Simulation summary

tetragonal Sn4CdS3Se2 in No. 107; r²SCAN; V/N: 26 A^3/atom
tetragonal calcium magnesium bismuth hydride (CaMgBiH) in No. 129; GGA-PBEsol; lowest Γ-point phonon frequency excluding acoustic modes (imaginary reported as negative): 64.50 1/cm
triclinic barium tin lead oxide (Ba2Sn3PbO6) in No. 1; r²SCAN; theoretical bandgap: 1.5 eV
trigonal CaTlSbCl6 in No. 149; PET-OMAD-S (machine-learned potential); K_0: 16 GPa